Simulation summary

SrPd4Ag (space group F-43m)
functional: HISS
density of states within about 0.4 eV of the Fermi level: 0.418 states/eV per atom

Al2 Ga1 Pt3 Y6 (space group No. 5)
functional: PBEsol
density of states within about 0.4 eV of the Fermi level: 0.821 states/eV per atom
shear modulus (Hill average): 28.36 GPa
Young's modulus (Hill average): 76.49 GPa
highest zone-centre vibration of the computed cell: 300.7 cm⁻¹
energy of mixing from Y2PtAl and Y2PtGa in the Amm2 structure: -2.533 meV/atom
Poisson's ratio (Hill average): 0.349

Ag1 Ge2 Pt1 Sr1 (space group No. 22)
functional: r2SCAN+rVV10
density of states within about 0.4 eV of the Fermi level: 0.441 states/eV per atom

Hf3 Sb4 Y4 Zr1 (space group No. 12)
functional: r2SCAN+SOC
density of states within about 0.4 eV of the Fermi level: 0.892 states/eV per atom

MoSTe (space group F-43m)
functional: LDA
density of states within about 0.4 eV of the Fermi level: 0.676 states/eV per atom

O2 Pb1 (space group No. 62)
functional: r2SCAN+rVV10
density of states within about 0.4 eV of the Fermi level: 0.531 states/eV per atom

Al1 C2 Ta2 Zr1 (space group No. 186)
functional: HISS
density of states within about 0.4 eV of the Fermi level: 0.247 states/eV per atom

YCoRuP2 (space group F222)
functional: LDA
density of states within about 0.4 eV of the Fermi level: 0.496 states/eV per atom

Ag2 Au2 Nb1 (space group No. 8)
functional: vdW-DF2
density of states within about 0.4 eV of the Fermi level: 0.892 states/eV per atom
energy of mixing from NbAu4 and NbAg4 in the I4/m structure: -51.45 meV/atom

Ca6 Cd3 In2 Mg1 (space group No. 107), in the unit cell of Ca₆MgCd₃Al₂
functional: r2SCAN
density of states within about 0.4 eV of the Fermi level: 0.534 states/eV per atom

Ba1 Cu1 O2 Se1 Sr1 (space group No. 139), under biaxial strain of +1.5% in the (001) plane, other dimensions fixed
functional: optB88-vdW
density of states within about 0.4 eV of the Fermi level: 0.395 states/eV per atom

Mg1 O4 Ti2 (space group No. 227)
functional: LDA
density of states within about 0.4 eV of the Fermi level: 0.582 states/eV per atom

Bi2 P1 Sb1 Y4 (space group No. 10)
functional: r2SCAN+D3(BJ)
density of states within about 0.4 eV of the Fermi level: 0.150 states/eV per atom

Y3 Zn1 (space group No. 123)
functional: MS-B86bl
density of states within about 0.4 eV of the Fermi level: 1.261 states/eV per atom

WNbS2Se2 (space group Cm)
functional: rVV10
density of states within about 0.4 eV of the Fermi level: 0.418 states/eV per atom

La1 Pr1 Pt10 (space group No. 71)
functional: r2SCAN
density of states within about 0.4 eV of the Fermi level: 0.740 states/eV per atom
spin polarisation near the Fermi level: 14.73 %
largest spin moment on one atom: 1.935 μB
energy of mixing from PrPt5 and LaPt5 in the P6/mmm structure: -1.533 meV/atom

Cl6 Ti1 Zr1 (space group No. 225)
functional: r2SCAN
remark: not the ground state
density of states within about 0.4 eV of the Fermi level: 0.408 states/eV per atom
spin polarisation near the Fermi level: 93.34 %
largest spin moment on one atom: 1.387 μB

Si5C (space group Imm2)
functional: revTPSS
density of states within about 0.4 eV of the Fermi level: 0.081 states/eV per atom

Cu8 In2 Ni1 Pd1 (space group No. 71)
functional: PBEsol
density of states within about 0.4 eV of the Fermi level: 0.398 states/eV per atom
highest zone-centre vibration of the computed cell: 248.2 cm⁻¹

Co2 Yb1 (space group No. 141)
functional: HISS
density of states within about 0.4 eV of the Fermi level: 0.436 states/eV per atom
spin polarisation near the Fermi level: -61.35 %
largest spin moment on one atom: 1.791 μB

Ca1 Fe2 Si2 (space group No. 69)
functional: rVV10
density of states within about 0.4 eV of the Fermi level: 0.869 states/eV per atom
spin polarisation near the Fermi level: -41.14 %
largest spin moment on one atom: 0.860 μB

Fe1 Mn2 Nb3 Ru6 (space group No. 71)
functional: HSE06
remark: doubtful: the average over energy may be far from the value at the Fermi level itself, and can even change the other way
density of states within about 0.4 eV of the Fermi level: 0.433 states/eV per atom

C1 N5 Y4 Zr2 (space group No. 12)
functional: r2SCAN
density of states within about 0.4 eV of the Fermi level: 0.148 states/eV per atom
highest zone-centre vibration of the computed cell: 598.9 cm⁻¹
energy of mixing from Y2ZrN3 and Y2ZrC3 in the P-3m1 structure: -3.115 meV/atom

C1 N2 Nb2 V1 (space group No. 38)
functional: PBEsol
density of states within about 0.4 eV of the Fermi level: 0.476 states/eV per atom